First-principles data

r2SCAN+U predicts that KNaNi2O4 (C2/m) has a net magnetic moment of 0.00 μB/atom.
HSEsol predicts that SrRaI4 (P212121) has a theoretical least direct gap of 4.67 eV, a theoretical band gap with spin-orbit coupling of 4.35 eV, a density of 5.10 g/cm³ and an energy above competing phases of 27 meV/atom.
r2SCAN+rVV10 gives MgTlPS4 (I-4) a volume of 24.4 Å³/atom.
r2SCAN predicts that MoAgNaO4 (I212121) has a density of 4.09 g/cm³, an energy above competing phases of 43 meV/atom and a cohesive energy of 4.72 eV/atom.
r2SCAN predicts that Be2MgTeO6 (R-3) has an electronic permittivity by r2SCAN of 3.29.
r2SCAN gives CsCl-type CoSc a largest atomic moment of 1.18 μB, a magnetisation of 0.00 T and a size of the spin polarisation at Fermi level of 0.0 %.
r2SCAN gives Bi2ZnCa2 (Pmmn) a formation energy of -0.78 eV/atom.
r2SCAN predicts that Fe2CuRbO4 (P21) has a theoretical band gap of 1.56 eV.
r2SCAN gives OsMn2 (I4/mmm) a density of 12.14 g/cm³, a cohesive energy of 4.94 eV/atom and a states at Fermi level of 0.60 per eV per atom.
r2SCAN predicts that Cs2MnFe2Se4 (Ibam) has a density of 4.90 g/cm³, an energy above competing phases of 7 meV/atom and a cohesive energy of 3.67 eV/atom.
r2SCAN+U predicts that FeSiO4H2 (Pm) has a net magnetic moment of 0.00 μB/atom.
PET-MAD, harmonic (on a structure that the potential relaxed and DFT didn't) gives AgMgSb (Cmcm) a lowest optical phonon at Γ (negative if imaginary) by a learned potential of 26 cm⁻¹, a highest phonon at Γ without the LO shift by a learned potential of 235 cm⁻¹, a lowest phonon among the waves that double the cell (negative if imaginary) by a learned potential of 13 cm⁻¹, a most imaginary phonon (negative, or 0 if there is none) by a learned potential of 0 cm⁻¹, a top of the phonon spectrum by a learned potential of 236 cm⁻¹ and a mean phonon frequency by a learned potential of 115 cm⁻¹.
r2SCAN gives Pd4Fe2As (P-4m2) a largest atomic moment of 3.30 μB, a magnetisation of 0.00 T, a size of the spin polarisation at Fermi level of 0.0 % and a lead of parallel spins over the best other order of -54 meV per magnetic atom.
HSE06 predicts that LuTlF4 (Cmcm) has a net magnetic moment of 0.00 μB/atom.
r2SCAN predicts that CdBiNa3O5 (P-1) has an energy to give off O2 of 2.60 eV per molecule and a mass that the first step gives off as O2 of 1.7 %.
HSE06 predicts that ordered Cs0.5Na0.5H (P63/mmc) has a theoretical band gap of 3.49 eV.
r2SCAN+rVV10 predicts that Sn2NaCsSe5 (P-1) has a net magnetic moment of 0.00 μB/atom.
r2SCAN+rVV10 fit to orders, mean field predicts that TlMn2AsTe (I4mm) (transition: Néel) has a mean-field Néel temperature by the fit to orders of 1225 K.
r2SCAN+rVV10 predicts that GeSe2 (Fdd2) has a theoretical band gap of 1.83 eV. Experimentally, GeSe2 (amorphous) has an optical gap of 2.1 eV (298 K).
r2SCAN gives Cd3PtPd3Tb (R-3m) a density of 11.72 g/cm³, an energy above competing phases of 80 meV/atom and a states at Fermi level of 0.27 per eV per atom.
r2SCAN+U predicts that NbMgLi3O5 (C2/c) has a net magnetic moment of 0.00 μB/atom.
r2SCAN gives AlLiO2 (C2/m) a shear modulus of 136.8 GPa and a Young's modulus of 324 GPa.
PBE predicts that BaCu8As4 (I4/m) has a net magnetic moment of 0.00 μB/atom.
r2SCAN+U fit to orders, mean field predicts that MnF3 (C2/c) has a mean-field Curie temperature by the fit to orders of 216 K.
PBEsol, harmonic predicts that NiZrTbSb4 (Pmm2) (element: Ni) has a root-mean-square displacement of Ni along one axis at 298 K by PBEsol of 0.086 Å.
r2SCAN predicts that AgPd2Si (P4/mmm) has a density of 9.76 g/cm³, an energy above competing phases of 124 meV/atom, a cohesive energy of 4.32 eV/atom and a states at Fermi level of 0.24 per eV per atom.
r2SCAN gives CoLiAs (P4/nmm) a density of 5.56 g/cm³.
derived from the RPA on formation and cohesion (on PBEsol's orbitals) gives ScNbN2 (P63/mmc) a formation energy per N atom by the RPA of -3.49 eV.
PBEsol+DMFT at 1200 K with a fixed double counting gives Co13Y (Fm-3c) (double counting: fixed, kelvin: 1200) a magnetic ions' share of the states at the poorer edge of the gap by DMFT, taken as 0 if there is no gap or a wide band sets it of 0.0 %.
LAK gives Nowotny–Juza ZnLiP a formation energy of -0.67 eV/atom.
r2SCAN+rVV10 gives LaNaSe4 (P4/nbm) a formation energy of -1.35 eV/atom.
r2SCAN+rVV10 predicts that CoB2O3F2 (Cm) has a density of 3.60 g/cm³, an energy above competing phases of 7 meV/atom and a cohesive energy of 5.94 eV/atom.